DFT results

Crystal & Space group & System & Theory & DOS near EF (about ±0.2 eV) [states/eV per atom] & Elastic strain energy [meV atom⁻¹] & τ_shear [GPa] \\
\hline
WMoCuAl5 & P4/mmm & +1.5% shear strain between [110] and [001] & PBEsol & 0.118 & 1.127 & 1.672 \\